Calculated properties

* monoclinic RbZnVCl$_{6}$ [C2, #5]: r²SCAN+U+rVV10 E(VB) − E(VB−1) in the spin channel of the valence-band maximum 0.04 eV
* tetragonal Bi$_{2}$CmO$_{4}$I [P4/mmm, #123]: r2SCAN E(VB) − E(VB−1) in the spin channel of the valence-band maximum 0.63 eV
* cubic Ba$_{2}$SrIrO$_{6}$ [Fm$\bar{3}$m, #225]: r2SCAN E(VB) − E(VB−1) in the spin channel of the valence-band maximum 0.23 eV
* Ba2HoCu3O6 [P4/mmm]: r2SCAN E(VB) − E(VB−1) in the spin channel of the valence-band maximum 0.00 eV
* Ra2LuRuO6 [Fm-3m]: r2SCAN E(VB) − E(VB−1) in the spin channel of the valence-band maximum 0.00 eV
* monoclinic NiPdO$_{3}$ [C2/c, #15]: r²SCAN+U E(VB) − E(VB−1) in the spin channel of the valence-band maximum 0.08 eV
* Na2MnSiO4(CO3) [P21/m]: r²SCAN+U E(VB) − E(VB−1) in the spin channel of the valence-band maximum 0.07 eV
* monoclinic Ba$_{2}$Np$_{3}$Se$_{8}$ [C2/m, #12]: r²SCAN+rVV10 E(VB) − E(VB−1) in the spin channel of the valence-band maximum 0.06 eV
* monoclinic TlMnNpSe$_{3}$ [P2$_{1}$/m, #11]: r²SCAN+rVV10 E(VB) − E(VB−1) in the spin channel of the valence-band maximum 0.06 eV
* monoclinic LiCo(SO$_{4}$)(OH) [P2$_{1}$/c, #14]: r²SCAN+U E(VB) − E(VB−1) in the spin channel of the valence-band maximum 0.10 eV
* monoclinic LiTlIrF$_{6}$ [C2/c, #15]: r2SCAN E(VB) − E(VB−1) in the spin channel of the valence-band maximum 0.01 eV
* monoclinic IrBr$_{2}$Cl$_{6}$ [C2/c, #15]: r²SCAN+rVV10 E(VB) − E(VB−1) in the spin channel of the valence-band maximum 0.07 eV
* tetragonal Cs$_{2}$CuBr$_{4}$ [P4/mmm, #123]: r²SCAN+rVV10 E(VB) − E(VB−1) in the spin channel of the valence-band maximum 0.33 eV
* orthorhombic Ca$_{3}$MnO$_{4}$ [Cmmm, #65]: r²SCAN+U E(VB) − E(VB−1) in the spin channel of the valence-band maximum 0.00 eV
* Li2SrOs2O7 [I4/mmm]: r2SCAN E(VB) − E(VB−1) in the spin channel of the valence-band maximum 0.00 eV
* triclinic Y$_{4}$MgV$_{3}$O$_{12}$ [P$\bar{1}$, #2]: r²SCAN+U E(VB) − E(VB−1) in the spin channel of the valence-band maximum 0.00 eV
* monoclinic K$_{3}$ScNp$_{2}$Te$_{6}$ [C2/m, #12]: r²SCAN+rVV10 E(VB) − E(VB−1) in the spin channel of the valence-band maximum 0.10 eV
* monoclinic KCrSnSe$_{4}$ [Pm, #6]: r²SCAN+rVV10 E(VB) − E(VB−1) in the spin channel of the valence-band maximum 0.00 eV
* triclinic KAg$_{2}$PtF$_{8}$ [P$\bar{1}$, #2]: r2SCAN E(VB) − E(VB−1) in the spin channel of the valence-band maximum 0.11 eV
* monoclinic KTlAgCl$_{6}$ [C2, #5]: r²SCAN+rVV10 E(VB) − E(VB−1) in the spin channel of the valence-band maximum 0.22 eV
* RbAgMnCl5 [C2/c]: r²SCAN+U+rVV10 E(VB) − E(VB−1) in the spin channel of the valence-band maximum 0.09 eV
* Sr2MgRhO6 [I4/m]: r2SCAN E(VB) − E(VB−1) in the spin channel of the valence-band maximum 0.00 eV
* K2SrNpSe4 [P2/m]: r²SCAN+rVV10 E(VB) − E(VB−1) in the spin channel of the valence-band maximum 0.01 eV
* Na3FeSe3 [P21/c]: r2SCAN E(VB) − E(VB−1) in the spin channel of the valence-band maximum 0.01 eV
* orthorhombic BaFe$_{2}$O$_{4}$ [Cmc2$_{1}$, #36]: r²SCAN+U E(VB) − E(VB−1) in the spin channel of the valence-band maximum 0.00 eV
* triclinic KCuAuBr$_{6}$ [P1, #1]: r²SCAN+rVV10 E(VB) − E(VB−1) in the spin channel of the valence-band maximum 0.17 eV
* Cs2NaRuCl6 [P-3m1]: r²SCAN+rVV10 E(VB) − E(VB−1) in the spin channel of the valence-band maximum 0.03 eV
* Ba2ZnIrO6 [Fm-3m]: r2SCAN E(VB) − E(VB−1) in the spin channel of the valence-band maximum 0.28 eV
* monoclinic Ba$_{3}$U$_{2}$NpO$_{9}$ [C2/m, #12]: r²SCAN+U E(VB) − E(VB−1) in the spin channel of the valence-band maximum 0.17 eV
* tetragonal GaCrMoO$_{6}$ [P4$_{2}$nm, #102]: r²SCAN+U E(VB) − E(VB−1) in the spin channel of the valence-band maximum 0.00 eV
* NaFeCl3 [P21/m]: r²SCAN+U+rVV10 E(VB) − E(VB−1) in the spin channel of the valence-band maximum 0.00 eV
* monoclinic RbPuBrCl$_{3}$ [C2/m, #12]: r²SCAN+rVV10 E(VB) − E(VB−1) in the spin channel of the valence-band maximum 0.00 eV, energy separation between the spin-up and spin-down valence-band maxima 1.75 eV